DFT results

formula & case & functional & remark & reactive adsorption energy from the gas (negative if exothermic) [eV] \\
\hline
XeF$_2$/Ge(100)-(2×1) with OH and H on opposite ends of each dimer and every OH on the same side of the row & coverage 0.78 per nm², reacted: split into Xe (unbound) and 2 × F (on Ge), 2 Xe-F bonds opened & RPBE-D3//r²SCAN+rVV10 & not checked against measurements; other products may be lower & -5.01 \\